Simulation summary

## YPd2Al3 (space group P6/mmm), on the lattice of UPd2Al3
PBEsol results
avg. NN distance rNN: 2.674 Å
⟨dNN⟩ (Y site, 18-fold coordination): 3.278 Å

## monoclinic CaC2-III
MS2 results
computed smallest valence-to-conduction band gap at the same k-point: 3.331 eV

## lanthanum samarium rhodium silicide LaSmRh4Si4 (space group Cmmm), biaxially strained by +1% in the (010) plane
PBEsol+DMFT results
quasiparticle mass enhancement factor m*/mb: 1.045

## intermetallic PtNiAl2 (space group I-4m2)
LDA results
formation energy from the elements: -0.79 eV atom⁻¹